{"formula": "S4Se3Zn7", "sg": "R3m, #160", "case": "R3m-ordered, unlike-pair fraction 43%", "xc": "PBEsol", "energy relative to the R3m ordering with 29% unlike pairs [meV per atom]": 0.082}
{"formula": "Al4As7Ga3", "sg": "R3m, #160", "case": "R3m-ordered, unlike-pair fraction 14%", "xc": "r2SCAN+rVV10", "remark": "doubtful: it includes the strain energy of another functional's geometry", "energy relative to the R3m ordering with 29% unlike pairs [meV per atom]": -0.849}